crystal & space group & system & method & volume [Å³/atom] \\
\hline
Hf3TiO8 & P-4m2 & - & PBEsol & 10.5 \\
BeAs$_{2}$ & C2/c, monoclinic & (001) in-plane biaxial strain of -1.6% & HSE06 & 18.3 \\